Simulation summary

[phonons alone in PBEsol, at 300 K] LuIn2 [P6/mmm, no. 191]: 300 K mean free path of conduction electrons = 8.0 nm
[phonons alone in r2SCAN, at 300 K] La2Ni2I [P-1]: 300 K mean free path of conduction electrons = 2.7 nm
[phonons alone in PBEsol, at 300 K] Sc2PI2 [P-3m1, no. 164]: 300 K mean free path of conduction electrons = 10.8 nm
[phonons alone in PBEsol, at 300 K] ScIrGe [Pnma, no. 62]: 300 K mean free path of conduction electrons = 5.5 nm
[phonons alone in PBEsol, at 300 K] Sr4Pt4SiP3 [R3, no. 146]: 300 K mean free path of conduction electrons = 1.8 nm
[phonons alone in PBEsol, at 300 K] Os2Al2Si [I4/mmm]: 300 K mean free path of conduction electrons = 20.4 nm
[phonons alone in PBEsol, at 300 K] Re2Ga [P63/mmc]: 300 K mean free path of conduction electrons = 5.1 nm
[phonons alone in PBEsol, at 300 K] Li2Pt2H3 [Pmmm, no. 47]: 300 K mean free path of conduction electrons = 25.5 nm
[phonons alone in PBEsol, at 300 K] Pd2BeZn [P4/mmm, no. 123]: 300 K mean free path of conduction electrons = 25.2 nm
[phonons alone in PBEsol, at 300 K] CaCu [Cmcm, no. 63]: 300 K mean free path of conduction electrons = 16.3 nm
[phonons alone in PBEsol, at 300 K] Zr4RhCu [I422, no. 97]: 300 K mean free path of conduction electrons = 1.5 nm
[phonons alone in PBEsol, at 300 K] AlB2-type VB2 [P6/mmm]: 300 K mean free path of conduction electrons = 10.0 nm
[phonons alone in PBEsol, at 300 K] Zr3CN2 [I4/mmm]: 300 K mean free path of conduction electrons = 8.6 nm
[phonons alone in PBEsol, at 300 K] ZrReSi [P-62m, no. 189]: 300 K mean free path of conduction electrons = 9.1 nm
[phonons alone in r2SCAN, at 300 K] La2CCl [R-3m]: 300 K mean free path of conduction electrons = 4.9 nm
[phonons alone in PBEsol, at 300 K] LiPt2In [P4/mmm, no. 123]: 300 K mean free path of conduction electrons = 23.9 nm
[phonons alone in PBEsol, at 300 K] Li3IrPd2 [P-6m2]: 300 K mean free path of conduction electrons = 21.2 nm
[phonons alone in PBEsol, at 300 K] scandium nickel borocarbide [I4/mmm, no. 139]: 300 K mean free path of conduction electrons = 2.7 nm
[phonons alone in PBEsol, at 300 K] Sc3Be2Si2As [R-3m, no. 166]: 300 K mean free path of conduction electrons = 10.1 nm
[phonons alone in PBEsol, at 300 K] PdCdBi [F-43m]: 300 K mean free path of conduction electrons = 12.3 nm
[phonons alone in r2SCAN, at 300 K] Ni2TiIn [Fm-3m, no. 225]: 300 K mean free path of conduction electrons = 2.2 nm
[phonons alone in PBEsol, at 300 K] Sc3PbN [Pm-3m, no. 221]: 300 K mean free path of conduction electrons = 4.4 nm
[phonons alone in PBEsol, at 300 K] ZrTeSe [P-3m1, no. 164]: 300 K mean free path of conduction electrons = 6.0 nm
[phonons alone in PBEsol, at 300 K] B19 MoPt: 300 K mean free path of conduction electrons = 5.6 nm